{"compound": "cubic ZnS", "space_group": "F-43m, No. 216", "system": "tensile axis ∥ [100], all other σij = 0", "method": "DFT-r2SCAN", "remark": "past the first instability in r2SCAN", "d(Zn–S) of the most stretched bond at tensile strain ε = 47.5% [Å]": 2.648, "d(Zn–S) of the most stretched bond at tensile strain ε = 50% [Å]": 2.671, "d(Zn–S) of the most stretched bond at tensile strain ε = 52.5% [Å]": 2.694, "d(Zn–S) of the most stretched bond at tensile strain ε = 55% [Å]": 2.714, "d(Zn–S) of the most stretched bond at tensile strain ε = 57.5% [Å]": 2.729}